Simulation summary

compound; case; method; remark; quadrupole coupling eQVzz/h of ¹⁷O [MHz]
baddeleyite-type hafnium dioxide; (Sr_Hf–Nb_Hf) defect complex, charge -2, spin 1/2, about C1 symmetry, nucleus: O with 3 Hf at 2.06 to 2.31 Å and 1 Nb at 2.32 Å, 2.32 Å from the atom with the most spin; PBEsol on HSE06 geometries; the sign means little, as η is near 1; 1.07